Relaxed structures from a DFT study of an O vacancy holding one H in amorphous In-Al-Zn oxide (In:Al:Zn = 3:1:2)

They can include metastable forms and reference structures, such as a clean host or a free molecule. Learned potentials proposed many of the starting structures, and made any amorphous part.

A periodic cell (Al11HIn33O87Zn22, charge -1), relaxed in r2SCAN:
154
Lattice="12.4823 0 0 0 12.4823 0 0 0 12.4823" pbc="T T T"
O 0.654 0.688 0.018
O 0.162 3.209 0.113
O 2.026 5.617 0.235
Al 7.314 8.672 0.23
O 0.956 9.019 0.19
In 4.211 9.847 0.408
In 0.73 11.107 0.441
In 12.274 5.229 0.497
O 7.022 6.979 0.471
O 2.936 2.349 0.59
O 11.023 11.277 0.569
In 8.988 6.023 0.664
Zn 9.017 3.02 0.915
O 11.074 6.943 0.945
Zn 10.789 9.058 0.871
O 6.208 9.873 0.883
O 3.055 11.534 0.907
O 7.345 1.823 0.99
Al 1.216 2.068 0.96
Zn 6.418 3.698 0.985
O 10.388 4.336 1.245
In 2.199 7.611 1.194
O 8.75 9.048 1.16
Al 10.064 0.129 1.28
In 4.479 0.895 1.418
In 3.444 4.369 1.545
Zn 7.17 11.026 2.02
O 5.055 2.846 2.153
O 10.858 1.286 2.337
O 3.386 9.135 2.351
O 8.778 11.997 2.351
O 0.211 5.036 2.634
H 1.176 7.388 2.578
O 0.621 11.202 2.643
O 0.972 2.099 2.711
O 7.877 3.7 2.661
O 8.877 6.816 2.742
Al 8.975 8.595 2.845
O 5.996 12.42 2.77
In 11.379 3.365 2.918
O 10.751 8.86 2.916
In 11.138 6.615 3.049
In 2.659 11.053 3.004
In 7.461 1.605 3.07
O 3.411 0.519 3.218
In 12.208 0.491 3.709
Zn 5.075 3.584 3.941
In 1.943 5.123 3.943
O 8.057 9.623 3.949
Zn 12.084 9.86 3.86
O 10.342 4.903 4.134
In 8.11 5.212 4.098
Zn 3.741 8.581 4.14
Zn 2.439 1.798 4.304
O 5.884 5.24 4.408
In 9.006 11.51 4.527
In 4.952 0.2 4.702
O 8.618 1.059 4.725
O 6.144 2.072 4.718
O 11.486 2.34 4.749
O 3.225 3.562 4.664
O 12.203 7.021 4.747
O 11.097 11.389 4.662
O 2.622 7.046 4.894
O 3.524 10.637 4.886
O 0.994 9.574 5.184
O 1.098 0.622 5.302
O 5.195 8.284 5.344
Zn 7.201 8.507 5.409
O 8.155 6.806 5.498
Al 1.09 7.833 5.475
Zn 11.478 5.313 5.65
Zn 9.775 2.316 5.653
O 0.779 4.494 5.717
O 8.345 3.774 5.832
In 4.859 6.254 5.879
O 3.697 1.243 5.968
O 5.95 11.481 6.016
Al 7.021 2.636 6.149
Zn 1.704 11.33 6.07
In 0.381 2.48 6.342
Zn 3.812 3.161 6.563
Zn 11.159 10.795 6.581
In 4.598 10.026 6.711
O 9.111 11.276 6.652
O 10.763 8.918 6.824
O 0.756 7.293 7.125
O 5.734 3.216 7.198
O 3.518 5.137 7.15
In 8.363 5.694 7.243
O 7.071 9.406 7.19
O 10.916 2.017 7.348
O 10.668 5.892 7.329
O 7.692 1.549 7.443
Zn 1.603 5.528 7.382
Al 11.508 7.509 7.493
Zn 9.01 9.343 7.51
In 7.272 11.921 7.517
O 6.141 6.13 7.56
O 0.114 11.518 7.629
O 2.057 2.414 7.689
O 2.923 11.226 7.682
Zn 3.373 0.72 7.816
O 4.501 8.633 8.21
Zn 11.776 0.547 8.459
O 5.274 0.782 8.518
O 8.499 7.471 8.491
O 0.46 4.447 8.591
In 6.458 7.967 8.64
Al 6.198 2.304 8.713
O 8.335 4.221 8.68
In 9.32 2.288 8.799
Zn 1.372 10.583 8.855
In 4.7 5.287 8.954
Al 1.351 3.05 9.174
O 11.384 7.512 9.255
O 9.343 10.146 9.412
O 6.679 11.245 9.416
In 11.232 5.313 9.503
O 1.695 8.894 9.618
O 0.34 1.736 9.746
O 5.178 3.42 9.723
O 10.395 0.582 9.849
O 2.916 6.234 9.798
O 7.527 1.994 9.972
O 3.112 0.879 10.082
In 3.619 8.253 10.087
O 5.486 6.882 10.179
In 9.491 8.013 10.226
In 4.792 12.033 10.156
O 10.404 3.513 10.253
Al 7.889 10.49 10.365
O 2.299 3.703 10.495
Zn 8.428 4.505 10.542
O 0.335 11.208 10.639
Zn 1.429 0.352 10.687
In 0.203 8.232 10.816
O 4.216 10.202 10.843
Al 1.95 5.375 10.944
In 10.621 11.206 10.873
O 0.241 5.985 10.983
O 9.606 6.096 11.021
O 7.556 8.876 10.967
In 3.999 2.61 11.204
In 11.404 2.016 11.346
O 10.86 9.106 11.419
In 7.582 0.903 11.68
O 8.438 11.51 11.659
O 5.31 0.829 11.867
Zn 5.41 6.362 12.064
O 7.908 4.335 12.342
O 3.842 7.82 12.332
O 4.831 4.514 12.429
O 9.739 1.344 12.461

A periodic cell (Al11HIn33O87Zn22, charge -1), relaxed in HSE06:
154
Lattice="12.4823 0 0 0 12.4823 0 0 0 12.4823" pbc="T T T"
O 0.68 0.678 0.038
O 0.165 3.204 0.105
O 2.028 5.621 0.234
Al 7.33 8.676 0.224
O 0.94 9.031 0.19
In 4.237 9.847 0.41
In 0.708 11.109 0.439
In 12.294 5.221 0.515
O 7.041 6.985 0.454
O 11.022 11.294 0.548
O 2.941 2.353 0.583
In 8.998 6.023 0.661
Zn 9.023 3.027 0.936
Zn 10.794 9.025 0.855
O 6.224 9.864 0.89
O 3.119 11.54 0.922
O 7.364 1.817 0.999
Al 1.221 2.07 0.959
Zn 6.425 3.696 0.986
O 11.076 6.918 0.952
In 2.198 7.628 1.176
O 8.766 9.033 1.15
Al 10.069 0.138 1.274
O 10.407 4.332 1.259
In 4.48 0.891 1.424
In 3.444 4.36 1.536
Zn 7.17 11.027 2.035
O 5.058 2.829 2.151
O 10.868 1.284 2.336
O 3.386 9.127 2.342
O 8.797 11.979 2.339
O 0.211 5.033 2.648
H 1.175 7.367 2.551
O 0.649 11.209 2.632
O 0.976 2.099 2.706
O 7.873 3.693 2.674
O 8.88 6.809 2.743
Al 8.985 8.588 2.833
O 6.005 12.428 2.787
In 11.386 3.364 2.926
O 10.756 8.851 2.898
In 11.123 6.598 3.047
In 2.684 11.046 2.987
In 7.445 1.614 3.076
O 3.431 0.503 3.232
In 12.218 0.495 3.696
Zn 12.086 9.868 3.828
Zn 5.068 3.572 3.938
In 1.957 5.113 3.93
O 8.067 9.615 3.935
O 10.336 4.891 4.133
In 8.115 5.194 4.108
Zn 3.696 8.55 4.147
Zn 2.448 1.787 4.303
O 5.888 5.224 4.408
In 9.027 11.506 4.499
O 11.105 11.394 4.642
In 4.96 0.21 4.716
O 8.612 1.039 4.701
O 6.144 2.066 4.733
O 11.481 2.334 4.744
O 3.222 3.558 4.673
O 12.136 7.037 4.757
O 2.551 7.037 4.856
O 3.497 10.597 4.878
O 0.958 9.566 5.187
O 1.088 0.633 5.295
O 5.165 8.251 5.353
Zn 7.184 8.499 5.392
O 8.118 6.774 5.51
Al 1.042 7.827 5.459
Zn 9.765 2.293 5.644
Zn 11.472 5.319 5.649
O 0.772 4.484 5.707
O 8.341 3.758 5.835
In 4.915 6.225 5.896
O 3.697 1.237 5.976
Zn 1.678 11.323 6.061
O 5.896 11.48 6.053
Al 7.019 2.631 6.165
In 0.371 2.478 6.33
Zn 3.804 3.159 6.57
Zn 11.158 10.778 6.56
O 9.097 11.268 6.618
In 4.553 10.018 6.702
O 10.756 8.911 6.841
O 0.74 7.287 7.113
O 5.733 3.207 7.209
O 3.537 5.156 7.152
O 7.082 9.387 7.172
O 10.914 2.023 7.349
In 8.368 5.698 7.26
O 10.661 5.887 7.34
O 7.692 1.53 7.443
Zn 1.606 5.526 7.353
Al 11.499 7.5 7.495
Zn 9.009 9.346 7.518
In 7.275 11.904 7.496
O 6.144 6.123 7.59
O 0.087 11.52 7.63
O 2.031 2.418 7.684
O 2.896 11.219 7.666
Zn 3.378 0.704 7.82
O 4.513 8.667 8.226
Zn 11.771 0.558 8.469
O 5.262 0.796 8.549
O 8.489 7.471 8.508
O 0.476 4.475 8.61
In 6.455 7.973 8.627
Al 6.191 2.309 8.729
O 8.338 4.221 8.678
In 9.315 2.298 8.792
Zn 1.351 10.582 8.852
In 4.692 5.3 8.973
Al 1.346 3.064 9.172
O 11.387 7.504 9.257
O 9.353 10.159 9.415
O 6.692 11.254 9.397
In 11.248 5.325 9.511
O 1.699 8.904 9.643
O 5.172 3.435 9.734
O 0.337 1.755 9.757
O 2.929 6.246 9.82
O 10.396 0.6 9.86
O 7.531 2.003 9.973
O 3.117 0.868 10.098
In 3.625 8.271 10.089
O 10.412 3.527 10.235
O 5.482 6.905 10.173
In 9.494 8.022 10.224
In 4.811 12.042 10.176
Al 7.896 10.506 10.356
O 2.306 3.708 10.488
Zn 8.454 4.516 10.545
O 0.327 11.227 10.637
Zn 1.423 0.376 10.703
In 0.203 8.23 10.814
Al 1.949 5.379 10.944
O 4.241 10.214 10.852
In 10.621 11.217 10.871
O 0.242 5.995 11
O 9.611 6.114 11.024
O 7.576 8.896 10.967
In 3.989 2.597 11.192
In 11.395 2.039 11.338
O 10.869 9.11 11.404
O 8.434 11.539 11.639
In 7.593 0.926 11.682
O 5.319 0.846 11.872
Zn 5.413 6.376 12.061
O 3.834 7.842 12.326
O 7.929 4.339 12.352
O 9.753 1.361 12.463
O 4.843 4.53 12.453

A periodic cell (Al11HIn33O87Zn22, charge +1), relaxed in r2SCAN:
154
Lattice="12.4823 0 0 0 12.4823 0 0 0 12.4823" pbc="T T T"
O 0.588 0.638 0
O 9.774 1.313 0.01
O 0.157 3.203 0.041
Al 7.336 8.702 0.2
O 2.118 5.375 0.302
O 0.964 8.92 0.294
O 7.047 7.003 0.433
In 4.204 9.808 0.401
O 2.941 2.253 0.525
In 12.287 5.219 0.515
In 0.759 11.041 0.469
In 8.973 6.03 0.64
O 11.043 11.213 0.613
Al 1.198 2.036 0.853
Zn 9.058 3 0.927
Zn 10.793 9.032 0.878
O 6.216 9.883 0.867
O 3.021 11.493 0.865
O 7.374 1.802 1.012
Zn 6.482 3.682 1.035
O 11.032 6.926 0.956
O 8.771 9.03 1.159
Al 10.089 0.085 1.305
O 10.41 4.331 1.294
In 2.269 7.5 1.341
In 4.562 0.849 1.392
In 3.505 4.169 1.392
Zn 7.131 10.988 2.098
O 5.076 2.822 2.157
O 10.848 1.246 2.395
O 3.43 9.191 2.388
O 8.769 11.973 2.355
O 0.909 2.116 2.599
O 0.173 5.084 2.642
O 7.928 3.678 2.69
O 0.639 11.183 2.677
O 8.813 6.787 2.761
Al 8.942 8.575 2.844
O 5.987 12.416 2.813
In 11.39 3.342 2.905
O 10.726 8.786 3.006
In 2.689 11.094 2.997
O 3.384 0.569 3.131
In 7.53 1.56 3.085
In 11.007 6.565 3.051
H 0.8 7.611 3.344
O 3.053 4.1 3.411
In 12.247 0.478 3.722
Zn 2.391 2.105 3.865
O 8.035 9.634 3.928
Zn 12.087 9.879 3.858
Zn 4.976 3.473 4.05
In 1.712 5.484 4.043
In 8.037 5.178 4.135
Zn 3.944 8.656 4.092
O 10.395 4.965 4.234
O 0.31 7.348 4.169
O 5.814 5.149 4.489
In 9.068 11.485 4.498
In 4.85 0.369 4.696
O 8.703 1.025 4.741
O 6.266 2.043 4.727
O 11.146 11.394 4.677
O 11.557 2.405 4.765
O 3.539 10.795 4.917
O 2.793 7.19 5.071
O 1.21 0.675 5.255
O 3.706 2.157 5.271
O 0.982 9.712 5.317
O 5.285 8.362 5.354
Zn 7.263 8.523 5.425
O 8.116 6.776 5.52
Al 1.289 8.032 5.585
Zn 9.844 2.234 5.681
O 0.814 4.492 5.741
O 8.418 3.758 5.854
Zn 11.37 4.919 5.852
In 4.87 6.332 5.888
Zn 1.725 11.419 6.087
O 5.799 11.732 6.13
Al 7.103 2.608 6.165
In 0.521 2.393 6.316
Zn 11.225 10.711 6.569
O 9.172 11.224 6.615
O 10.764 8.825 6.739
In 4.62 10.114 6.715
Zn 3.916 3.241 6.797
O 0.629 7.171 6.939
O 3.524 5.137 7.147
O 5.824 3.203 7.22
O 7.073 9.505 7.176
O 10.992 2.034 7.345
In 8.315 5.67 7.279
Zn 1.624 5.526 7.442
O 10.638 5.806 7.371
O 7.746 1.512 7.469
Al 11.448 7.435 7.5
Zn 9.042 9.333 7.497
In 7.352 11.881 7.46
O 6.123 6.176 7.582
O 0.127 11.511 7.629
O 2.188 2.364 7.727
O 2.93 11.346 7.702
Zn 3.301 0.742 8.121
O 4.492 8.682 8.18
Zn 11.774 0.527 8.447
O 8.502 7.502 8.456
O 5.209 0.877 8.58
O 0.491 4.412 8.598
In 6.46 8.037 8.638
O 8.271 4.177 8.694
Al 6.266 2.323 8.75
In 9.346 2.275 8.798
Zn 1.371 10.573 8.854
In 4.735 5.328 8.997
Al 1.378 3.019 9.19
O 11.435 7.466 9.255
O 9.392 10.13 9.38
O 6.739 11.3 9.392
In 11.281 5.294 9.583
O 1.695 8.852 9.55
O 0.385 1.685 9.724
O 5.221 3.454 9.726
O 2.925 6.206 9.809
O 10.419 0.559 9.852
O 7.566 1.983 10.008
In 3.624 8.25 10.08
O 3.119 0.791 10.179
O 10.419 3.488 10.24
O 5.488 6.948 10.178
In 9.513 7.996 10.21
In 4.87 11.993 10.181
Al 7.939 10.5 10.327
O 2.366 3.654 10.475
Zn 8.428 4.466 10.549
Zn 1.411 0.278 10.714
O 0.356 11.117 10.661
O 4.253 10.172 10.833
In 0.253 8.235 10.853
O 7.58 8.89 10.929
In 10.65 11.17 10.891
Al 2.02 5.31 10.991
O 0.331 5.982 11.047
O 9.632 6.067 10.989
In 4.062 2.537 11.151
In 11.405 1.97 11.317
O 10.882 9.068 11.414
O 8.499 11.484 11.641
In 7.651 0.88 11.705
O 5.368 0.813 11.861
Zn 5.409 6.406 12.074
O 3.825 7.784 12.333
O 7.958 4.315 12.363
O 4.939 4.517 12.423

A periodic cell (Al11HIn33O87Zn22, charge +1), relaxed in HSE06:
154
Lattice="12.4823 0 0 0 12.4823 0 0 0 12.4823" pbc="T T T"
O 0.604 0.629 0.014
O 9.787 1.327 0.011
O 0.154 3.194 0.029
O 4.975 4.573 0.005
Al 7.36 8.722 0.193
O 2.117 5.344 0.296
O 0.941 8.933 0.305
O 7.079 7.026 0.416
In 4.226 9.812 0.409
O 2.946 2.253 0.509
In 12.307 5.206 0.526
In 0.754 11.043 0.47
In 8.983 6.039 0.63
O 11.048 11.225 0.594
Al 1.2 2.037 0.845
Zn 9.066 3.011 0.937
Zn 10.805 9.015 0.867
O 6.233 9.888 0.865
O 3.058 11.498 0.875
O 7.393 1.812 1.017
Zn 6.491 3.7 1.046
O 11.03 6.898 0.951
O 8.789 9.036 1.155
Al 10.101 0.094 1.297
O 10.43 4.322 1.318
In 4.562 0.844 1.395
In 3.511 4.161 1.376
In 2.273 7.516 1.354
Zn 7.142 10.995 2.102
O 5.067 2.798 2.154
O 8.79 11.966 2.341
O 10.873 1.241 2.388
O 3.455 9.197 2.384
O 0.924 2.114 2.59
O 0.172 5.073 2.646
O 7.907 3.688 2.703
O 0.664 11.186 2.673
O 8.817 6.784 2.76
Al 8.955 8.57 2.833
O 6.003 12.432 2.817
In 11.406 3.336 2.913
In 10.996 6.546 3.037
O 10.735 8.77 2.989
In 2.711 11.085 2.986
In 7.525 1.576 3.087
O 3.412 0.543 3.154
H 0.777 7.587 3.343
O 3.051 4.11 3.384
In 12.259 0.474 3.71
Zn 2.412 2.102 3.847
Zn 12.089 9.879 3.835
O 8.052 9.627 3.919
Zn 4.98 3.475 4.036
In 1.716 5.484 4.021
In 8.04 5.172 4.148
Zn 3.89 8.648 4.12
O 10.399 4.968 4.238
O 0.282 7.334 4.159
O 5.812 5.14 4.507
In 9.087 11.483 4.472
In 4.877 0.398 4.695
O 8.711 1.011 4.705
O 6.281 2.046 4.743
O 11.152 11.394 4.658
O 11.555 2.395 4.756
O 3.504 10.712 4.914
O 2.753 7.176 5.071
O 1.202 0.677 5.248
O 3.721 2.172 5.261
O 0.934 9.692 5.331
O 5.263 8.332 5.365
Zn 7.242 8.516 5.404
O 8.088 6.753 5.532
Al 1.249 8.014 5.575
Zn 9.833 2.218 5.67
O 0.817 4.478 5.723
O 8.415 3.752 5.858
Zn 11.378 4.938 5.855
In 4.887 6.316 5.902
Zn 1.698 11.403 6.082
Al 7.098 2.618 6.189
O 5.739 11.745 6.157
In 0.509 2.385 6.301
Zn 11.227 10.689 6.546
O 9.152 11.222 6.582
In 4.582 10.11 6.712
Zn 3.909 3.241 6.804
O 10.749 8.816 6.753
O 0.606 7.159 6.935
O 5.817 3.194 7.244
O 3.534 5.142 7.16
O 7.072 9.498 7.158
O 10.991 2.035 7.339
In 8.313 5.679 7.295
Zn 1.621 5.518 7.418
O 10.629 5.807 7.38
In 7.343 11.871 7.429
O 7.749 1.498 7.463
Al 11.434 7.431 7.511
Zn 9.034 9.344 7.502
O 6.112 6.174 7.603
O 0.102 11.505 7.63
O 2.166 2.356 7.72
O 2.904 11.338 7.687
Zn 3.285 0.721 8.14
O 4.497 8.716 8.199
Zn 11.761 0.529 8.45
O 8.486 7.507 8.468
O 5.189 0.896 8.621
O 0.494 4.429 8.607
In 6.449 8.043 8.621
O 8.268 4.177 8.689
Al 6.256 2.33 8.776
In 9.338 2.282 8.789
Zn 1.347 10.561 8.855
In 4.733 5.337 9.022
Al 1.366 3.025 9.18
O 11.438 7.461 9.263
O 9.404 10.144 9.38
O 6.747 11.305 9.365
In 11.292 5.306 9.591
O 1.698 8.853 9.587
O 0.379 1.696 9.726
O 5.215 3.466 9.758
O 2.944 6.206 9.841
O 10.418 0.572 9.863
O 7.571 1.986 10.008
In 3.629 8.261 10.091
O 3.115 0.753 10.187
O 10.425 3.497 10.216
O 5.486 6.973 10.175
In 9.513 8.006 10.205
In 4.894 11.988 10.194
Al 7.947 10.519 10.311
O 2.369 3.646 10.459
Zn 8.452 4.478 10.547
Zn 1.39 0.292 10.723
O 0.345 11.128 10.656
O 4.277 10.177 10.847
In 0.254 8.227 10.867
O 7.604 8.915 10.928
In 10.652 11.175 10.892
Al 2.019 5.299 10.993
O 9.639 6.083 10.979
In 4.034 2.488 11.121
O 0.334 5.981 11.059
In 11.394 1.986 11.304
O 10.886 9.068 11.401
O 8.493 11.514 11.618
In 7.663 0.903 11.711
O 5.369 0.816 11.866
Zn 5.415 6.445 12.086
O 3.813 7.808 12.338
O 7.988 4.327 12.368

A periodic cell (Al11HIn33O87Zn22, charge +1), relaxed in r2SCAN:
154
Lattice="12.4823 0 0 0 12.4823 0 0 0 12.4823" pbc="T T T"
O 9.732 1.328 0.002
O 0.021 3.226 0.234
Al 7.25 8.718 0.24
O 0.918 8.903 0.335
O 2.141 5.362 0.411
In 4.152 9.787 0.435
O 2.906 2.232 0.534
In 0.702 11.031 0.467
O 6.829 7.056 0.557
O 10.99 11.231 0.585
In 8.677 6.047 0.805
Zn 10.76 8.975 0.838
Al 1.167 2.054 0.881
Zn 8.954 2.977 0.939
O 11.017 6.922 0.911
O 6.174 9.954 0.864
O 3.01 11.513 0.872
O 7.332 1.771 1.002
Zn 6.397 3.625 1.016
O 8.718 9.008 1.164
Al 10.047 0.097 1.305
O 10.207 4.357 1.336
In 4.504 0.801 1.395
In 3.501 4.131 1.425
In 2.2 7.473 1.403
H 0.823 5.002 1.645
O 5.042 2.771 2.175
Zn 7.102 10.979 2.164
O 10.84 1.246 2.385
O 3.384 9.196 2.413
O 8.729 12.028 2.397
O 0.289 5.015 2.474
O 0.923 2.089 2.627
O 7.814 3.7 2.693
O 0.598 11.221 2.657
In 11.426 3.328 2.776
O 8.791 6.823 2.806
O 5.945 12.408 2.837
In 11.122 6.604 2.943
Al 8.945 8.607 2.862
O 10.728 8.807 2.949
In 2.638 11.094 3.007
In 7.466 1.564 3.082
O 3.346 0.56 3.169
O 3.05 4.118 3.442
In 12.246 0.513 3.757
Zn 12.051 9.894 3.811
Zn 2.394 2.15 3.896
In 1.813 5.706 3.916
O 8.037 9.685 3.935
Zn 4.962 3.489 4.072
O 10.456 4.928 4.052
In 8.056 5.189 4.135
Zn 3.835 8.668 4.16
O 5.821 5.154 4.508
O 0.055 6.971 4.501
In 9.039 11.594 4.536
In 4.804 0.358 4.722
O 6.22 2.027 4.728
O 11.611 2.448 4.718
O 11.108 11.424 4.664
O 8.654 1.165 4.813
O 3.442 10.759 4.95
O 2.74 7.288 5.131
O 1.178 0.688 5.322
O 3.696 2.154 5.312
O 0.866 9.671 5.263
O 5.27 8.372 5.375
Zn 7.243 8.575 5.423
Zn 11.627 5.283 5.534
O 8.079 6.803 5.513
Zn 9.922 2.413 5.618
O 0.974 4.537 5.644
Al 1.118 7.972 5.554
O 8.419 3.785 5.896
In 4.938 6.341 5.935
Al 7.172 2.514 6.122
Zn 1.659 11.386 6.089
O 5.753 11.656 6.116
In 0.564 2.526 6.292
Zn 11.206 10.748 6.541
O 9.134 11.245 6.624
In 4.522 10.073 6.739
Zn 3.972 3.255 6.818
O 10.786 8.891 6.849
O 10.714 5.909 7.111
O 0.722 7.282 7.12
O 5.912 3.173 7.203
O 3.579 5.157 7.178
In 8.374 5.684 7.236
O 7.099 9.475 7.231
Zn 1.66 5.556 7.343
O 10.991 2.082 7.355
O 7.722 1.445 7.503
Al 11.498 7.486 7.534
Zn 9.051 9.33 7.549
In 7.282 11.798 7.479
O 6.194 6.101 7.644
O 0.103 11.499 7.648
O 2.242 2.35 7.743
O 2.884 11.295 7.724
Zn 3.267 0.699 8.102
O 4.493 8.631 8.209
Zn 11.809 0.567 8.412
O 0.497 4.3 8.398
O 5.195 0.79 8.548
O 8.509 7.448 8.512
Al 6.197 2.248 8.715
In 9.333 2.167 8.738
O 9.026 4.335 8.743
In 6.465 7.995 8.674
Zn 1.307 10.532 8.881
In 11.169 5.081 9.097
In 4.705 5.326 9.052
Al 1.396 3.002 9.177
O 11.332 7.271 9.28
O 9.358 10.122 9.416
O 6.717 11.303 9.447
O 5.117 3.383 9.644
O 1.642 8.84 9.628
O 0.375 1.689 9.725
O 10.406 0.617 9.833
O 2.928 6.162 9.928
O 7.574 2.164 9.987
In 3.583 8.226 10.104
O 3.11 0.788 10.174
O 5.48 6.931 10.217
In 4.824 11.964 10.207
In 9.495 7.933 10.276
Al 7.911 10.48 10.371
O 2.273 3.635 10.535
Zn 8.577 4.436 10.632
Zn 1.414 0.274 10.717
O 10.666 3.734 10.655
O 0.316 11.157 10.668
In 0.227 8.101 10.893
O 4.213 10.145 10.858
In 10.626 11.166 10.873
O 0.342 5.945 11.001
O 7.557 8.869 10.974
Al 1.991 5.284 11.122
In 4.019 2.548 11.169
O 9.523 6.119 11.293
In 11.443 1.907 11.373
O 10.895 9.057 11.378
O 8.484 11.524 11.632
In 7.615 0.913 11.654
O 5.357 0.825 11.84
Zn 5.27 6.39 12.108
In 11.428 5.098 12.292
O 7.833 4.302 12.355
O 4.879 4.449 12.374
O 3.749 7.779 12.357
O 0.569 0.66 12.477

A periodic cell (Al11HIn33O87Zn22, charge +1), relaxed in HSE06:
154
Lattice="12.4823 0 0 0 12.4823 0 0 0 12.4823" pbc="T T T"
Al 7.249 8.706 0.234
O 0.001 3.221 0.26
O 0.996 8.974 0.294
O 2.142 5.35 0.405
In 4.169 9.776 0.444
O 2.897 2.23 0.54
In 0.679 11.05 0.452
O 6.771 7.062 0.572
O 10.997 11.262 0.55
In 8.532 5.965 0.844
Zn 10.772 8.893 0.808
Al 1.158 2.052 0.89
Zn 8.98 2.994 0.916
O 11.371 6.963 0.926
O 6.191 9.947 0.871
O 3.119 11.547 0.91
O 7.368 1.771 1.015
Zn 6.377 3.583 1.003
O 8.739 8.952 1.125
Al 10.056 0.112 1.29
O 10.203 4.415 1.336
In 4.498 0.784 1.413
In 3.48 4.121 1.424
In 2.17 7.486 1.402
H 0.804 4.96 1.675
O 5.022 2.742 2.178
Zn 7.115 10.994 2.159
O 10.864 1.256 2.364
O 3.404 9.194 2.406
O 8.767 11.994 2.373
O 0.297 4.952 2.512
O 0.944 2.055 2.633
O 0.64 11.23 2.641
O 7.803 3.749 2.661
In 11.413 3.322 2.775
O 8.819 6.806 2.769
Al 8.952 8.596 2.83
In 11.12 6.573 2.909
O 10.724 8.787 2.917
O 5.987 12.444 2.851
In 2.679 11.078 3.001
In 7.502 1.59 3.082
O 3.388 0.519 3.238
O 3.051 4.149 3.428
Zn 12.048 9.911 3.709
In 12.248 0.524 3.759
Zn 2.41 2.144 3.897
In 1.81 5.74 3.885
O 8.045 9.66 3.91
O 10.437 4.92 4.041
Zn 4.958 3.508 4.051
In 8.086 5.18 4.152
Zn 3.761 8.625 4.181
O 5.857 5.129 4.534
O 12.48 6.949 4.497
In 9.059 11.574 4.527
O 11.118 11.419 4.632
In 4.88 0.444 4.717
O 8.735 1.141 4.705
O 6.284 2.064 4.743
O 11.604 2.45 4.71
O 3.299 10.584 4.979
O 2.638 7.306 5.14
O 1.174 0.717 5.328
O 3.745 2.206 5.285
O 0.684 9.661 5.331
O 5.242 8.323 5.376
Zn 7.228 8.572 5.413
Zn 11.622 5.299 5.515
O 8.059 6.783 5.519
Zn 9.904 2.377 5.617
O 0.971 4.532 5.632
Al 1.024 7.962 5.558
O 8.42 3.805 5.915
In 5.02 6.312 5.961
Zn 1.686 11.411 6.091
O 5.641 11.652 6.115
Al 7.128 2.612 6.17
In 0.536 2.544 6.292
Zn 11.451 10.558 6.403
O 9.015 11.284 6.594
In 4.465 10.03 6.73
Zn 3.926 3.274 6.832
O 10.729 8.864 6.892
O 10.697 5.883 7.112
O 0.659 7.27 7.127
O 5.867 3.202 7.248
O 3.6 5.191 7.179
O 7.08 9.452 7.223
Zn 1.666 5.57 7.296
In 8.404 5.711 7.263
O 10.977 2.08 7.352
O 7.7 1.471 7.462
In 7.192 11.827 7.451
Al 11.443 7.461 7.565
Zn 9.04 9.467 7.556
O 0.108 11.492 7.642
O 2.248 2.338 7.734
O 6.22 6.088 7.678
O 2.879 11.287 7.732
Zn 3.272 0.679 8.128
O 4.501 8.639 8.23
Zn 11.779 0.544 8.4
O 0.517 4.283 8.366
O 5.202 0.783 8.561
O 8.499 7.432 8.562
In 9.299 2.149 8.71
Al 6.172 2.255 8.743
In 6.471 7.999 8.678
O 9.055 4.323 8.756
Zn 1.298 10.524 8.892
In 11.211 5.051 9.073
In 4.716 5.331 9.065
Al 1.407 2.996 9.164
O 11.299 7.218 9.305
O 9.363 10.137 9.443
O 6.706 11.289 9.428
O 1.637 8.825 9.638
O 0.365 1.704 9.713
O 5.107 3.39 9.678
O 10.4 0.651 9.835
O 2.96 6.155 9.95
O 7.564 2.119 9.964
In 3.582 8.234 10.111
O 3.123 0.781 10.187
O 5.48 6.941 10.216
In 4.842 11.966 10.238
In 9.492 7.94 10.297
Al 7.904 10.494 10.37
O 2.271 3.628 10.528
Zn 8.659 4.508 10.644
O 0.306 11.187 10.649
Zn 1.405 0.304 10.711
O 10.705 3.812 10.691
In 0.244 8.087 10.915
O 4.211 10.156 10.876
In 10.624 11.178 10.872
O 0.366 5.946 10.981
O 7.56 8.884 10.977
Al 2.003 5.279 11.123
In 4.004 2.541 11.182
In 11.446 1.946 11.358
O 9.503 6.195 11.444
O 10.922 9.059 11.36
O 8.473 11.556 11.615
In 7.619 0.935 11.66
O 5.367 0.843 11.85
Zn 5.214 6.397 12.107
O 7.818 4.253 12.311
In 11.451 5.15 12.312
O 4.872 4.443 12.404
O 3.725 7.79 12.353
O 0.584 0.662 12.475
O 9.75 1.354 12.474
